underdense amorphous InGaZnO4 of density 5.24 g/cm³, In atom (neighbours O at 2.06, 2.06, 2.09 and 2.11 Å; nearest metal Zn at 3.24 Å; 5.4 Å from the defect) at an O vacancy (charge +1; the missing O was bonded to 1 In, 1 Ga and 2 Zn; nearest metals In at 1.9 Å, Zn at 2.3 Å, Zn at 2.4 Å, Ga at 2.7 Å and Zn at 3.6 Å)
functional: LAK on r²SCAN geometries
remark: a learned potential made the glass; this form is never the stable one in HSE06
local s spin magnetization inside the PAW sphere: 0.005 electrons
p contribution to the atom's net spin in its projector augmented-wave (PAW) sphere: 0.002 electrons
d-orbital spin population in the atom's PAW sphere: 0.001 electrons